DFT (r2SCAN) predicts that TiO2 (I41/amd) (anatase structure, in tension along [001], other stresses relaxed) (remark: on a k-mesh that may miss the band edges) has a computed E_gap (tensile strain = 12.5%) of 2.86 eV and a computed E_gap (tensile strain = 15%) of 2.88 eV.

r²SCAN+rVV10 predicts that tungsten diselenide (P63/mmc) (2H structure, (10-10)[-12-10] shear strain applied, other strain components free to relax) (remark: on a k-mesh that may miss the band edges) has a computed band gap at 17.5% shear strain of 0.92 eV, a computed band gap at 21% shear strain of 0.73 eV and a computed band gap at 24.5% shear strain of 0.50 eV.

HSE06 on r²SCAN geometries predicts that zinc sulfide (P63mc) (wurtzite phase, under uniaxial tensile stress in the [0001] direction) (remark: on a coarse k-mesh that may miss the band edges) has a bandgap at the r2SCAN peak stress of 2.38 eV.

r²SCAN+rVV10 predicts that cleavage along the (0001) plane of molybdenum ditelluride (P63/mmc) (2H structure, cleaved at a 3.52 Å interplanar gap, exposing tellurium on both faces) (remark: on a k-mesh that may miss the band edges) has a computed Eg with the two halves rigidly pulled apart by 0.15 Å of 0.96 eV, a computed Eg with the two halves rigidly pulled apart by 0.3 Å of 0.97 eV, a computed Eg with the two halves rigidly pulled apart by 0.45 Å of 0.98 eV, a computed Eg with the two halves rigidly pulled apart by 0.6 Å of 0.99 eV, a computed Eg with the two halves rigidly pulled apart by 0.74 Å of 0.99 eV and a computed Eg with the two halves rigidly pulled apart by 0.8 Å of 1.00 eV.

DFT (r2SCAN) predicts that an ordered alloy with Al substituting for 1 of 8 In atoms in indium phosphide (F-43m) (F-43m In7AlP8 cell, zero net charge, (111)[11-2] shear deformation with all other strains free to relax) (remark: on a k-mesh that may miss the band edges) has a computed band gap at 17.5% shear strain (highest occupied to lowest unoccupied level, zero if the dopant adds carriers) of 0.90 eV, a computed band gap at 21% shear strain (highest occupied to lowest unoccupied level, zero if the dopant adds carriers) of 0.70 eV, a computed band gap at 24.5% shear strain (highest occupied to lowest unoccupied level, zero if the dopant adds carriers) of 0.50 eV, a computed band gap at 28% shear strain (highest occupied to lowest unoccupied level, zero if the dopant adds carriers) of 0.32 eV, a computed band gap at 31.5% shear strain (highest occupied to lowest unoccupied level, zero if the dopant adds carriers) of 0.16 eV and a computed band gap at 35% shear strain (highest occupied to lowest unoccupied level, zero if the dopant adds carriers) of 0.00 eV.

HSE06 on r²SCAN geometries gives GaN (F-43m) (in tension along [111], other stresses relaxed) (remark: on a coarse k-mesh that may miss the band edges) a bandgap at the r2SCAN peak stress of 1.62 eV.

HSE06 on r²SCAN geometries predicts that an ordered alloy with B substituting for 1 of 4 Al atoms in aluminum nitride (P63mc) (wurtzite structure, neutral Al3BN4 supercell, space group Cm, B occupying complete (0001) planes, sheared on (10-10) along [-12-10], all other stress components relaxed) (remark: the cell distorts with no load, and only one orientation of that was followed; B has broken a bond, so the cell is no longer wurtzite; on a coarse k-mesh that may miss the band edges) has a band gap at the r2SCAN peak stress (highest occupied to lowest unoccupied level, zero if the solute adds carriers) of 2.46 eV.

DFT (r2SCAN) gives cleavage along the (110) plane of aluminum antimonide (F-43m) (cleavage across an interplanar gap of 2.18 Å, exposing Al and Sb atoms on each side) (remark: on a k-mesh that may miss the band edges) a computed Eg with the two halves rigidly pulled apart by 0.15 Å of 1.50 eV, a computed Eg with the two halves rigidly pulled apart by 0.3 Å of 1.46 eV, a computed Eg with the two halves rigidly pulled apart by 0.45 Å of 1.41 eV, a computed Eg with the two halves rigidly pulled apart by 0.6 Å of 1.36 eV, a computed Eg with the two halves rigidly pulled apart by 0.7 Å of 1.32 eV and a computed Eg with the two halves rigidly pulled apart by 0.8 Å of 1.27 eV.

DFT (r2SCAN) gives silicon carbide (F-43m) (under equibiaxial tensile strain in the (110) plane, relaxed along the normal) (remark: on a k-mesh that may miss the band edges) a computed bandgap under a biaxial strain of 0% of 1.72 eV, a computed bandgap under a biaxial strain of 0.8% of 1.66 eV, a computed bandgap under a biaxial strain of 2% of 1.56 eV, a computed bandgap under a biaxial strain of 4% of 1.43 eV, a computed bandgap under a biaxial strain of 6% of 1.33 eV and a computed bandgap under a biaxial strain of 8% of 1.26 eV.